cubic Y2O3 (space group Ia-3), Fe on Y's site, in its lowest form at each charge by r2SCAN meta-GGA (remark: the supercell may bias an open shell's anisotropy; not checked against measurements) => slope of the formation energy with tensile biaxial strain in the (001) plane (charge 0) 110 meV/%, slope of the formation energy with tensile strain under uniaxial stress along [110] (charge 0, minimum over orientations) 31 meV/%, slope of the formation energy with tensile strain under uniaxial stress along [110] (charge 0, maximum over orientations) 57 meV/%
bixbyite indium sesquioxide (space group No. 206), substitutional magnesium on the indium site complexed with an indium vacancy, lowest-energy structure taken separately for each charge by DD-r2SCAN (remark: the supercell may bias an open shell's anisotropy; not checked against measurements) => slope of the formation energy with tensile biaxial strain in the (001) plane (charge 0, minimum over orientations) -35 meV/%, slope of the formation energy with tensile biaxial strain in the (001) plane (charge 0, maximum over orientations) 41 meV/%, slope of the formation energy with tensile strain under uniaxial stress along [110] (charge 0, minimum over orientations) -52 meV/%, slope of the formation energy with tensile strain under uniaxial stress along [110] (charge 0, maximum over orientations) 27 meV/%
α-Al2O3 (space group R-3c), Mg on Al's site next to N on O's site, in its lowest form at each charge by r2SCAN meta-GGA (remark: the supercell may bias an open shell's anisotropy; not checked against measurements) => slope of the formation energy with tensile biaxial strain in the (001) plane (charge +1, Fermi level at the valence band top) -180 meV/%, slope of the formation energy with tensile strain under uniaxial stress along [100] (charge +1, Fermi level at the valence band top, minimum over orientations) -93 meV/%, slope of the formation energy with tensile strain under uniaxial stress along [100] (charge +1, Fermi level at the valence band top, maximum over orientations) -45 meV/%
magnesia (MgO) (space group No. 225), substitutional scandium on the magnesium site complexed with an oxygen vacancy, lowest-energy structure taken separately for each charge by r2SCAN meta-GGA (remark: the pair may not be bound; the supercell may bias an open shell's anisotropy; not checked against measurements) => slope of the formation energy with tensile biaxial strain in the (001) plane (charge +2, Fermi level at the valence band top, minimum over orientations) -133 meV/%, slope of the formation energy with tensile biaxial strain in the (001) plane (charge +2, Fermi level at the valence band top, maximum over orientations) -122 meV/%, slope of the formation energy with tensile strain under uniaxial stress along [110] (charge +2, Fermi level at the valence band top, minimum over orientations) -63 meV/%, slope of the formation energy with tensile strain under uniaxial stress along [110] (charge +2, Fermi level at the valence band top, maximum over orientations) -58 meV/%
A-lanthanum(III) oxide, substitutional zirconium on the lanthanum site complexed with an oxygen vacancy, lowest-energy structure taken separately for each charge by HSE06 hybrid DFT (remark: not checked against measurements) => slope of the formation energy with tensile biaxial strain in the (001) plane (charge +3, Fermi level at the valence band top) 151 meV/%, slope of the formation energy with tensile strain under uniaxial stress along [100] (charge +3, Fermi level at the valence band top, minimum over orientations) 24 meV/%, slope of the formation energy with tensile strain under uniaxial stress along [100] (charge +3, Fermi level at the valence band top, maximum over orientations) 29 meV/%
alpha-quartz silicon dioxide (space group No. 154), substitutional aluminum on the silicon site complexed with lithium at an interstitial site, lowest-energy structure taken separately for each charge by HSE06 hybrid DFT (remark: the supercell may bias an open shell's anisotropy; not checked against measurements) => slope of the formation energy with tensile biaxial strain in the (001) plane (charge +1, Fermi level at the valence band top) -68 meV/%, slope of the formation energy with tensile strain under uniaxial stress along [100] (charge +1, Fermi level at the valence band top, minimum over orientations) -45 meV/%, slope of the formation energy with tensile strain under uniaxial stress along [100] (charge +1, Fermi level at the valence band top, maximum over orientations) -12 meV/%
rutile stannic oxide, substitutional zinc on the tin site complexed with an oxygen vacancy, lowest-energy structure taken separately for each charge by DD-r2SCAN (remark: the supercell may bias an open shell's anisotropy; not checked against measurements) => slope of the formation energy with tensile biaxial strain in the (001) plane (charge +1, Fermi level at the valence band top) -33 meV/%, slope of the formation energy with tensile strain under uniaxial stress along [100] (charge +1, Fermi level at the valence band top, minimum over orientations) -10 meV/%, slope of the formation energy with tensile strain under uniaxial stress along [100] (charge +1, Fermi level at the valence band top, maximum over orientations) -4 meV/%
monoclinic HfO2 (space group P21/c), C on O's site next to Y on Hf's site, in its lowest form at each charge by r2SCAN meta-GGA (remark: the supercell may bias an open shell's anisotropy; not checked against measurements) => slope of the formation energy with tensile biaxial strain in the (001) plane (charge 0) -251 meV/%, slope of the formation energy with tensile strain under uniaxial stress along [100] (charge 0) -117 meV/%
hafnium zirconate (HfZrO$_4$) (space group No. 7), substitutional tantalum on the hafnium site complexed with an oxygen self-interstitial, ordered alloy, ground-state structure in each charge state by r2SCAN meta-GGA (remark: the supercell may bias an open shell's anisotropy; not checked against measurements) => slope of the formation energy with tensile biaxial strain in the (001) plane (charge -2, Fermi level at the valence band top) 26 meV/%, slope of the formation energy with tensile strain under uniaxial stress along [100] (charge -2, Fermi level at the valence band top) 25 meV/%
β-Si3N4 (space group P63/m), Al on Si's site next to C on N's site, in its lowest form at each charge by DD-r2SCAN (remark: the supercell may bias an open shell's anisotropy; not checked against measurements) => slope of the formation energy with tensile biaxial strain in the (001) plane (charge +1, Fermi level at the valence band top) -327 meV/%, slope of the formation energy with tensile strain under uniaxial stress along [100] (charge +1, Fermi level at the valence band top, minimum over orientations) -140 meV/%, slope of the formation energy with tensile strain under uniaxial stress along [100] (charge +1, Fermi level at the valence band top, maximum over orientations) -54 meV/%
rhombohedral lanthanum aluminum oxide, substitutional chromium on the aluminum site, lowest-energy structure taken separately for each charge by DD-r2SCAN (remark: rough, as the host's stress is far from linear; the supercell may bias an open shell's anisotropy; not checked against measurements) => slope of the formation energy with tensile biaxial strain in the (001) plane (charge +1, Fermi level at the valence band top) -42 meV/%, slope of the formation energy with tensile strain under uniaxial stress along [100] (charge +1, Fermi level at the valence band top, minimum over orientations) -15 meV/%, slope of the formation energy with tensile strain under uniaxial stress along [100] (charge +1, Fermi level at the valence band top, maximum over orientations) -3 meV/%
β-gallia, substitutional hafnium on the gallium site complexed with substitutional magnesium on the gallium site, lowest-energy structure taken separately for each charge by HSEsol (remark: the supercell may bias an open shell's anisotropy; not checked against measurements) => slope of the formation energy with tensile biaxial strain in the (001) plane (charge +1, Fermi level at the valence band top) -182 meV/%, slope of the formation energy with tensile strain under uniaxial stress along [100] (charge +1, Fermi level at the valence band top) -40 meV/%
HfSiO4 (space group I41/amd), La on Hf's site next to interstitial H, in its lowest form at each charge by HSE06 hybrid DFT (remark: the supercell may bias an open shell's anisotropy; not checked against measurements) => slope of the formation energy with tensile biaxial strain in the (001) plane (charge +1, Fermi level at the valence band top) -311 meV/%, slope of the formation energy with tensile strain under uniaxial stress along [100] (charge +1, Fermi level at the valence band top, minimum over orientations) -180 meV/%, slope of the formation energy with tensile strain under uniaxial stress along [100] (charge +1, Fermi level at the valence band top, maximum over orientations) -116 meV/%
sinoite (disilicon dinitride oxide), substitutional carbon on the nitrogen site complexed with a nitrogen-on-oxygen antisite defect, lowest-energy structure taken separately for each charge by DD-r2SCAN (remark: the supercell may bias an open shell's anisotropy; not checked against measurements) => slope of the formation energy with tensile biaxial strain in the (001) plane (charge -1, Fermi level at the valence band top) -149 meV/%, slope of the formation energy with tensile strain under uniaxial stress along [100] (charge -1, Fermi level at the valence band top) -88 meV/%
tetragonal germanium oxide, substitutional chromium on the germanium site, lowest-energy structure taken separately for each charge by DD-r2SCAN (remark: the supercell may bias an open shell's anisotropy; not checked against measurements) => slope of the formation energy with tensile biaxial strain in the (001) plane (charge 0) 13 meV/%, slope of the formation energy with tensile strain under uniaxial stress along [100] (charge 0) 3 meV/%
cubic scandium(III) oxide (space group No. 206), substitutional nitrogen on the oxygen site complexed with substitutional nitrogen on the oxygen site, lowest-energy structure taken separately for each charge by r2SCAN meta-GGA (remark: the supercell may bias an open shell's anisotropy; not checked against measurements) => slope of the formation energy with tensile biaxial strain in the (001) plane (charge +2, Fermi level at the valence band top, minimum over orientations) -145 meV/%, slope of the formation energy with tensile biaxial strain in the (001) plane (charge +2, Fermi level at the valence band top, maximum over orientations) 22 meV/%, slope of the formation energy with tensile strain under uniaxial stress along [110] (charge +2, Fermi level at the valence band top, minimum over orientations) -55 meV/%, slope of the formation energy with tensile strain under uniaxial stress along [110] (charge +2, Fermi level at the valence band top, maximum over orientations) 52 meV/%
cubic calcium difluoride, substitutional lanthanum on the calcium site complexed with substitutional oxygen on the fluorine site, lowest-energy structure taken separately for each charge by HSE06 hybrid DFT (remark: the supercell may bias an open shell's anisotropy; not checked against measurements) => slope of the formation energy with tensile biaxial strain in the (001) plane (charge +1, Fermi level at the valence band top, minimum over orientations) -135 meV/%, slope of the formation energy with tensile biaxial strain in the (001) plane (charge +1, Fermi level at the valence band top, maximum over orientations) -73 meV/%, slope of the formation energy with tensile strain under uniaxial stress along [110] (charge +1, Fermi level at the valence band top, minimum over orientations) -35 meV/%, slope of the formation energy with tensile strain under uniaxial stress along [110] (charge +1, Fermi level at the valence band top, maximum over orientations) -18 meV/%
monoclinic ZrO2 (space group P21/c), vanadium (V, which isn't a vacancy) on Zr's site, in its lowest form at each charge by r2SCAN meta-GGA (remark: the supercell may bias an open shell's anisotropy; not checked against measurements) => slope of the formation energy with tensile biaxial strain in the (001) plane (charge -1, Fermi level at the valence band top) 35 meV/%, slope of the formation energy with tensile strain under uniaxial stress along [100] (charge -1, Fermi level at the valence band top) -27 meV/%